{"compound": "intermetallic TiNbVIr", "system": "thin (110)-oriented layer, thickness ≈ 13 Å, Co substituted for the outermost Ir", "method": "DFT (PBEsol)", "WF [eV]": 4.37}
{"compound": "intermetallic ScRu2Bi (110) surface", "space_group": "#225", "system": "6.8 Å thick film", "method": "r2SCAN meta-GGA", "WF [eV]": 3.98}
{"compound": "Y3Pd2", "space_group": "P4/mbm", "system": "(100) surface, 15.4 Å film", "method": "HISS", "WF [eV]": 3.27}
{"compound": "intermetallic Ti3MnPd4 (110) surface", "space_group": "#123", "system": "6.5 Å thick film", "method": "r2SCAN meta-GGA", "remark": "doubtful", "WF [eV]": 4.37}
{"compound": "Y2SbTe", "space_group": "P4/mmm", "system": "(110) surface, 12.2 Å film", "method": "DFT-LDA", "remark": "doubtful", "WF [eV]": 3.39}
{"compound": "yttrium iron silicide (Y2Fe3Si)", "space_group": "#194", "system": "(10-10) face, 8.8 Å thick film", "method": "r2SCAN meta-GGA", "remark": "doubtful", "WF [eV]": 2.96}
{"compound": "Rh2YB2C (100) surface", "space_group": "#139", "system": "3.7 Å thick film", "method": "rev-vdW-DF2", "WF [eV]": 4.42}
{"compound": "zirconium selenide (Zr2Se)", "space_group": "#194", "system": "(11-20) face, 3.5 Å thick film", "method": "r2SCAN meta-GGA", "WF [eV]": 4.16}
{"compound": "AgBiSTe", "space_group": "P4/nmm", "system": "(100) surface, 11.7 Å film", "method": "r2SCAN meta-GGA", "remark": "doubtful", "WF [eV]": 4.95}
{"compound": "body-centered cubic V (111) surface", "system": "3.4 Å thick film", "expt.": "V (Im-3m): work function = 4.3 eV (bulk)", "method": "DFT (PBEsol)", "WF [eV]": 4.34}
{"compound": "intermetallic Mg3PtPd2Ga3 (10-10) surface", "space_group": "#189", "system": "6.0 Å thick film", "method": "DFT (PBEsol)", "remark": "doubtful: the k-mesh, or the interpolation on it, may be too coarse", "WF [eV]": 3.97}
{"compound": "SrAu2AgZn2", "space_group": "P-3m1", "system": "(10-10) surface, 7.7 Å film", "method": "r2SCAN+SOC", "WF [eV]": 4.36}